We ran r2SCAN with independent particles and HSE06's gap, at long wavelengths on LaTiO2N (space group I212121) (gap: HSE06, wavelength: 589, thickness: 500) and found that its static refractive index in the independent-particle approximation is 2.66 and its independent-particle birefringence Δn in the long-wavelength limit is 0.374.

We ran r2SCAN with independent particles and B3LYP's gap, at long wavelengths on Li2ZnAl2(CN2)5 (space group C222) (gap: own, wavelength: 266, thickness: 500) and found that its static refractive index in the independent-particle approximation is 1.73 and its independent-particle birefringence Δn in the long-wavelength limit is 0.560.

We ran r2SCAN+rVV10 with independent particles and HSE06's gap, at long wavelengths on Cs8Cd9Te15 (space group Cm) (gap: HSE06, wavelength: 589, thickness: 500) and found that its static refractive index in the independent-particle approximation is 2.45 and its independent-particle birefringence Δn in the long-wavelength limit is 0.203.

We ran r2SCAN with independent particles and r2SCANh's gap, at long wavelengths on Bi2Ti2O7 (space group P31) (gap: own, wavelength: 589, thickness: 500) and found that its static refractive index in the independent-particle approximation is 2.44 and its independent-particle birefringence Δn in the long-wavelength limit is 0.003.

We ran r2SCAN+rVV10 with independent particles and HSE06's gap, at long wavelengths on LiSiB6 (space group Cmce) (gap: HSE06, wavelength: 350, thickness: 500) and found that its static refractive index in the independent-particle approximation is 2.79 and its independent-particle birefringence Δn in the long-wavelength limit is 0.021.

When CdTiO3 (space group Pnma) (gap: HSE06, wavelength: 589, thickness: 500) is calculated with r2SCAN with independent particles and HSE06's gap, at long wavelengths, the static refractive index in the independent-particle approximation is 2.36 and the independent-particle birefringence Δn in the long-wavelength limit is 0.016.

We ran r2SCAN with independent particles and HSE06's gap, at long wavelengths on Li5Cu3Hf2Ti2O12 (space group C2) (gap: HSE06, wavelength: 589, thickness: 500) and found that its static refractive index in the independent-particle approximation is 2.15 and its independent-particle birefringence Δn in the long-wavelength limit is 0.119.

Measurements on Fe3O4 (Fd-3m) find a refractive index of 2.42 (at 589 nm, 298 K). When Fe3O4 (space group P41) (gap: own, wavelength: 700, thickness: 300) is calculated with r2SCAN+U with independent particles and r2SCAN+U's gap, at long wavelengths, the static refractive index in the independent-particle approximation is 2.49 and the independent-particle birefringence Δn in the long-wavelength limit is 0.037.